First-principles data

Task: estimate the r²SCAN result for ZnB2O4 in I-42d.
Answer: atomic volume 9 Å³/atom

Q: What does HSE06 give for Ti16Ge8O47Te in P1?
A: The atomic volume is 19 Å³/atom.